Simulation summary

Zr₆InGa₂N₃ (C2/m) | DFT-LDA | average DOS within approximately ±0.4 eV of the Fermi level 0.396 states/eV per atom
Ta5W3N8 (C2/m) | SG4 | average DOS within approximately ±0.4 eV of the Fermi level 0.355 states/eV per atom | mixing energy relative to WN and TaN in the P63mc structure -18.21 meV per atom
MgNiO₂ (P4/mmm) | PBEsol+SOC | average DOS within approximately ±0.4 eV of the Fermi level 0.481 states/eV per atom | largest single-site spin moment (m_max) 0.345 μB | max. abs. orbital moment on a single atom 0.036 μB
Rh6ZnGaSn4 (P6/mmm), on the lattice of Co6ZnGaSn4 | BLYP+SOC | average DOS within approximately ±0.4 eV of the Fermi level 0.563 states/eV per atom
Ti2Bi5Se12 (C2/m) | BEEF-vdW | average DOS within approximately ±0.4 eV of the Fermi level 0.412 states/eV per atom
CoPdSi (P4/nmm) | AM05 | average DOS within approximately ±0.4 eV of the Fermi level 0.855 states/eV per atom
Pt5Se6Te4 (P3m1), +1.5% uniaxial strain along [11-20] | rVV10 | average DOS within approximately ±0.4 eV of the Fermi level 0.369 states/eV per atom | strain energy 1.706 meV per atom | uniaxial stress (tension positive) 1.565 GPa
Pd₃Ag (Cmmm) | HSE06 hybrid DFT | average DOS within approximately ±0.4 eV of the Fermi level 0.727 states/eV per atom
Sc₃AlB₈ (P6/mmm) | r2SCAN meta-GGA | average DOS within approximately ±0.4 eV of the Fermi level 0.223 states/eV per atom | shear modulus (VRH average) 185.1 GPa | VRH Young's modulus 423.8 GPa | elastic stiffness c11 525.9 GPa | elastic stiffness c12 76.24 GPa | elastic stiffness c13 49.11 GPa
Sc₄HfTiIn₆ (I4/mmm) | AM05+SOC | average DOS within approximately ±0.4 eV of the Fermi level 0.916 states/eV per atom | largest single-site spin moment (m_max) 0.000 μB
Sc₃RuAl₂ (P4/mmm) | vdW-DF-cx | average DOS within approximately ±0.4 eV of the Fermi level 0.403 states/eV per atom
HfMn2Cu2Zn (Imm2) | DFT-LDA | average DOS within approximately ±0.4 eV of the Fermi level 0.835 states/eV per atom
Ba3Pt2AuAs3 (R32) | DFT (PBEsol) | average DOS within approximately ±0.4 eV of the Fermi level 0.457 states/eV per atom | shear modulus (VRH average) 29.79 GPa | VRH Young's modulus 78.17 GPa | max. Γ phonon freq. (computed cell) 213.8 1/cm | Hill-averaged Poisson ratio 0.312 | isotropic aggregate VP 3.523 km/s
Nb3MoS8 (R3m), +3% biaxial strain in the (0001) plane, other dimensions held | vdW-DF-cx | average DOS within approximately ±0.4 eV of the Fermi level 0.722 states/eV per atom
Ti₄Cr₄CN₃ (I4mm) | r2SCAN+rVV10 | average DOS within approximately ±0.4 eV of the Fermi level 0.500 states/eV per atom | mixing energy relative to TiCrN and TiCrC in the P4/nmm structure -0.641 meV per atom
Ti2WNi (Immm) | DFT-LDA | average DOS within approximately ±0.4 eV of the Fermi level 0.721 states/eV per atom
TaN (P6₃/mmc) | SG4 | average DOS within approximately ±0.4 eV of the Fermi level 0.267 states/eV per atom
NbPt₄ (I4/m) | MS0 | average DOS within approximately ±0.4 eV of the Fermi level 0.979 states/eV per atom
La₆P₂Se₃S (C2) | HSEsol | average DOS within approximately ±0.4 eV of the Fermi level 0.360 states/eV per atom
LaCoSi₃ (Fmm2) | DFT (PBEsol) | average DOS within approximately ±0.4 eV of the Fermi level 0.363 states/eV per atom
Sc3Co6CdIn2 (C2/m) | AM05 | average DOS within approximately ±0.4 eV of the Fermi level 0.916 states/eV per atom
HfV₂Al₄ (I4/mmm) | HSE06 hybrid DFT | average DOS within approximately ±0.4 eV of the Fermi level 0.372 states/eV per atom | max. Γ phonon freq. (computed cell) 418.2 1/cm
monoclinic NbTe2 (C2/m) | r2SCAN+D3(BJ) | average DOS within approximately ±0.4 eV of the Fermi level 0.391 states/eV per atom
LaLuIr₄B₄N₂ (Cmmm) | r2SCAN+rVV10 | average DOS within approximately ±0.4 eV of the Fermi level 0.171 states/eV per atom